Simulation summary

Crystal, Symmetry, Theory, ρ_calc [g/cm^3], Mean nearest-neighbour distance [Å], Cell length a [Å], c [Å], Average distance from the Mg site to its 4 nearest neighbors [Å]
Mg4S3Te, P3m1, GGA-PBEsol, 2.678, 2.483, 4.155, 13.31, 2.536